Calculated properties

| formula | case | method | remark | shift of the vacuum level from the unmodified surface (against the potential deep in the slab) [eV] |
|---|---|---|---|---|
| hydroxyl-terminated monoclinic HfO2(001) with 7.6 bridging OH/nm², loaded with 7.6 HF/nm² | 1.05 nm² surface cell | RPBE//r2SCAN+rVV10 | a rebuilt layer, which a real surface needn't reach | -0.26 |